- C12H16Cl2CuN4O8 (P-1, No. 2): r²SCAN+rVV10 spacing between the uppermost valence band and the next one of like spin 1.03 eV, separation of the valence-band edges of the two spin channels 0.73 eV
- Mg2CdSb2 (P3m1, No. 156): r²SCAN+rVV10 energy offset between the first and second valence bands 0.00 eV
- NOClF4 (I4cm, No. 108): r²SCAN+rVV10 shifted to the HSE06 gap E_onset (direct absorption, α = 1/μm) 3.95 eV, calculated onset–gap separation (E_onset − E_gap) 0.02 eV, E_onset (direct absorption, α = 10/μm) 4.07 eV, direct contribution to the absorption coefficient at 589 nm 0.00 per μm, ideal solar cell efficiency for a 0.5 μm thick absorber with direct absorption only 0.0 %
- La8PtSn2 (C2/m, No. 12): r²SCAN L* 79, redness (a*) 1, b* (CIELAB color) 3, C* 3